When the (11-20) surface plane of CdI (R3m, #160) is calculated with r²SCAN+rVV10, the specific surface energy is 0.3 J/m².

When the (113) surface plane of Al5Hf2Si (P-4m2, #115) is calculated with r²SCAN, the specific surface energy is 1.7 J/m².

We ran r²SCAN+rVV10 on the (11-20) surface plane of BiInPb (P6_3mc, #186) and found that its specific surface energy is 0.5 J/m².

We ran r²SCAN on the (110) surface plane of B12U (Fm-3m, #225) and found that its specific surface energy is 3.3 J/m².

We ran r²SCAN+U on the (011) surface plane of MnO5Ti2 (Cmcm, #63) and found that its specific surface energy is 0.9 J/m².

When the (11-23) surface of K2Sr6Cd7Ge39 (R3) is calculated with r²SCAN+rVV10 (remark: perhaps lowered by a distortion), the specific surface energy is 0.8 J/m².

We ran r²SCAN on the (11-20) surface plane of CoGeNiSbZr2 (R3m, #160) (non-spin-polarized) and found that its specific surface energy is 2.0 J/m².

When the (211) surface plane of Hg4Sn23 (I-43m, #217) is calculated with r²SCAN+rVV10 (remark: may be polar), the specific surface energy is 0.7 J/m².

When the (103) surface plane of LaRu2Sn2 (P4/nmm, #129) is calculated with r²SCAN, the specific surface energy is 1.2 J/m².

We ran r²SCAN+rVV10 on the (112) surface plane of CuN3 (I4_1/amd, #141) (remark: perhaps lowered by a distortion) and found that its specific surface energy is 0.3 J/m².

When the (0001) surface plane of Al2Ge2Ni2O9 (P-3c1, #165) is calculated with r²SCAN+U (remark: may be polar), the specific surface energy is 1.7 J/m².

We ran r²SCAN on the (021) surface plane of C3CaGa (Pmmm, #47) (remark: perhaps lowered by a distortion) and found that its specific surface energy is 0.8 J/m².

When the (110) surface plane of Ga2SSi (I-42d, #122) is calculated with r²SCAN, the specific surface energy is 0.8 J/m².

When the (20-1) surface plane of CaInNaPbSe4 (C2/c, #15) is calculated with r²SCAN (remark: perhaps lowered by a distortion), the specific surface energy is 0.5 J/m².

We ran r²SCAN on the (14-50) surface plane of Cs2KO8Rb3Ta2 (R3, #146) and found that its specific surface energy is 0.2 J/m².

We ran r²SCAN on the (110) surface of K4ZnOS2 (P21/c) (remark: perhaps lowered by a distortion) and found that its specific surface energy is 0.3 J/m².